Simulation summary

Within DFT (r2SCAN), the complex formed by substitutional C and substitutional Bi in germanium (trigonal C_3v center with net charge -1, cell parameters taken from experiment) (remark: the structure may be metastable in r2SCAN; may depend on the cell's size and k-points) is found to have an average C–Ge bond length over 3 bonds to the defect C of 2.016 angstrom and a total magnetic moment (spin contribution) of 0 μB.